Mn13Ge2I24(10-11) slab in P-3; r2SCAN+U+rVV10; surface energy σ: 0.20 J/m2
Al2SeS in R3m, (10-17) surface; r2SCAN (remark: may be polar); surface energy σ: 0.54 J/m2
BaSrScGaSnO3 in Pbcm, (011) surface; r2SCAN; surface energy σ: 0.70 J/m2
Sr5Ca2Mg4O5N4(0001) slab in R3m; r2SCAN; surface energy σ: 1.03 J/m2
Na3Ba2Th3F18(110) slab in Im-3m; r2SCAN (remark: may be polar); surface energy σ: 0.69 J/m2
TlCu4Au3O12(211) slab in Im-3; r2SCAN; surface energy σ: 1.23 J/m2
CsTh2Te2S(0001) slab in P-3m1; r2SCAN; surface energy σ: 0.34 J/m2
Ge2MoO6 in C2/c, (310) surface; r2SCAN+U; surface energy σ: 0.76 J/m2
LiBa2B5O10(001) slab in P2_1/m; r2SCAN; surface energy σ: 0.44 J/m2
BaCu4Ag(131) slab in Cmmm; r2SCAN; surface energy σ: 0.79 J/m2
Ba4Zn4Ge19 in R3c, (02-21) surface; r2SCAN (remark: may be polar); surface energy σ: 0.79 J/m2
PdGe2(211) slab in Pa-3; r2SCAN+rVV10; surface energy σ: 0.64 J/m2
Tl9GaTi3O12(10-1) slab in Pm; r2SCAN (remark: perhaps lowered by a distortion); surface energy σ: 0.19 J/m2
WTeSe(0001) slab in P6_3mc; r2SCAN+rVV10; surface energy σ: 0.22 J/m2
Ti2Ta3W2N8(0001) slab in P6_3/mmc; r2SCAN; surface energy σ: 0.05 J/m2
YCuSe2(01-12) slab in P3m1; r2SCAN; surface energy σ: 0.45 J/m2
ScMo3(11-22) slab in P3m1; r2SCAN; surface energy σ: 2.38 J/m2
LaCuSb2(201) slab in P4/nmm; PBEsol; surface energy σ: 0.94 J/m2
GeSCl2(100) slab in Pna2_1; r2SCAN; surface energy σ: 0.01 J/m2
LaYCu4(311) slab in C2/m; r2SCAN; surface energy σ: 1.08 J/m2
Zr2O(01-11) slab in P-3m1; r2SCAN; surface energy σ: 1.61 J/m2
ZrAl2(311) slab in Fd-3m; r2SCAN; surface energy σ: 1.79 J/m2
Mg2GeO4(210) slab in Fd-3m; r2SCAN; surface energy σ: 1.92 J/m2
Ba3Pt2 in R-3, (10-11) surface; r2SCAN+rVV10; surface energy σ: 0.55 J/m2